rev-vdW-DF2 predicts that OH(ad) on an Ir(111) slab preloaded with 1.2 C5H4Et groups per nm² (cell cross-section 1.61 nm^2) (remark: this method missed its lab check on clean surfaces) has a formation energy (against H2O(g) and H2(g)) of 0.14 eV.
rev-vdW-DF2 gives CH₂NH₂ adsorbed on the Si/Ti termination of Ti₅Si₃(0001) (remark: this method missed its lab check; the program warned about an electronic state) a formation energy (against CH4(g), NH3(g) and H2(g)) of -0.83 eV.
RPBE//rev-vdW-DF2 predicts that Al(N(CH₃)₂)2Cp adsorbed on Al-terminated NiAl(100) (remark: the same calculation in rev-vdW-DF2 missed its lab check; an adsorbate's ring lies on the surface, and has nearly left its metal) has a formation energy (against Al(N(CH3)2)2Cp(g)) of -1.96 eV and a formation energy (against Al(s), CH4(g), NH3(g) and H2(g)) of 9.01 eV.
r²SCAN predicts that interstitial Ga near the interface of amorphous SiO₂ on amorphous InGaZnO₄ (model 2) (2.3 Å into the amorphous SiO2 from interface 2, bonded to 4 O at charge +3, bonded to 1 O at charge +1, Fermi level at the VBM of amorphous InGaZnO4, against α-Ga) (remark: one site in one model; its depth differs with its charge; not checked against measurements) has a formation energy (charge +2) of -2.51 eV.
r2SCAN+rVV10//rev-vdW-DF2 predicts that adsorbed CH₃C(C)(CH₃)NH₂ on W(110) (remark: the same calculation in rev-vdW-DF2 missed its lab check) has a formation energy (against CH4(g), NH3(g) and H2(g)) of 1.39 eV.
HISS gives a missing Si atom near the SiO₂/4H-SiC(11-20) interface (0.7 Å into the 4H-SiC from interface 2, at a site bonded to 3 C + 1 O, Fermi level at the VBM of 4H-SiC, against Si) (remark: one site in one model; the defect moves or rebonds away from this site; includes a wider rearrangement of the stack; its rebonding leaves an atom further out short of a bond; not checked against measurements) a formation energy (charge -1) of 6.85 eV.
DD-PBE0 predicts that chlorine interstitial defect in amorphous In-Ga-Zn oxide of metal composition In:Ga:Zn = 4:1:1 (at a site where it rests at charge -1 as a chloride ion, with Cl bonded to Zn at 2.40 Å, In at 2.55 Å, In at 2.78 Å, In at 2.98 Å, Fermi level at the conduction band minimum, against ½Cl2) (remark: a learned potential made the glass; not checked against measurements; one site in one model; includes a lasting rearrangement of the glass) has a formation energy (charge -1) of -0.45 eV.
HSE06 (relaxed in HSE06) gives low-density amorphous InGaZnO₄ (5.53 g/cm³) with one O atom replaced by F (O site coordinated by one Ga (1.90 Å), two Zn (2.02, 2.12 Å) and one In (2.11 Å) in the pristine host, Fermi level at CBM, relative to ½F₂ and ½O₂) (remark: a learned potential made the glass; not checked against measurements; one site in one model; it settled at another place or with other bonds) a formation energy (charge +1) of -1.02 eV.